First-principles data

| compound | space group | system | method | bond length H-As (at the defect, 64-site cell, one k-point) [Å] |
|---|---|---|---|---|
| zinc-blende GaAs | F-43m | interstitial H, charge +1, C3v symmetry | RPBE at r²SCAN's lattice | 1.550 |